Calculated properties

With rev-vdW-DF2, we obtain for TaTi2S2Se4 (space group P3m1) (fixed Ti2VS2Se4 cell) a density of states N(E) averaged over approximately EF ± 0.2 eV of 0.420 states/eV per atom.

Calculations on NiCoSe3 (space group R-3) with DFT (PBEsol) yield a cell volume per atom of 16.3 Å³ per atom.

Calculations on Na3VSSe3 (space group R3m) with DFT (r2SCAN) yield an isotropic shear modulus μ (Hill approximation) of 3.16 GPa, a Hill Young's modulus EH of 8.44 GPa, an elastic constant C11 of 12.00 GPa, an elastic constant C12 of 4.96 GPa and an elastic constant C13 of 8.00 GPa.

With hybrid DFT (HSE06), we obtain for Bi2InO4F (space group C2/m) (-0.8% biaxial strain in the (001) plane) a theoretical direct band gap of 3.462 eV and an optical transition energy (median) of 7.583 eV.